Task: estimate the r2SCAN result for Al1 Y2 (space group Cmcm, no. 63).
Answer: real permittivity ε′ at 633 nm 3.1 and absorptive part ε<sub>2</sub> of the complex permittivity for 633 nm light 24